Computed values

According to MACE-MPA-0 (machine-learned potential), RuRh2Pd [R-3m] (remark: without LO-TO splitting) has a highest zone-center phonon frequency of 216 cm-1.